Q: What does r2SCAN+rVV10 give for the reaction O-H* + LaCp3 → O-La(C5H5)2* + CpH (LaCp3 = tris(cyclopentadienyl)lanthanum) on amorphous SiO2 surface bearing 4.1 OH groups per nm² (1.45 nm² supercell) (remark: one patch of a glass that a learned potential made; the slab has a lower form)?
A: The zero-point energy difference between the transition state and the separated reactants is -0.10 eV.